Q: What does GAM give for orthorhombic BaCuSn2 (space group Cmcm, no. 63)?
A: The energy of formation is -0.21 eV/atom.

Task: estimate the PBEsol result for GdNiSi (space group I41md).
Answer: calculated band gap 0.00 eV

Q: What does AK13 give for chalcopyrite CdSnP2 (space group I-42d, no. 122) (+3.6% shear strain between [110] and [001])?
A: The mean electron mass is 0.14 m_e.
In the lab, unstrained CdSnP2 (chalcopyrite, I-42d) shows an electron mass of 0.036 m_e (300 K).

Task: estimate the BEEF-vdW result for cubic TiMnRhGe (space group F-43m, no. 216).
Answer: volume 13.5 Å³/atom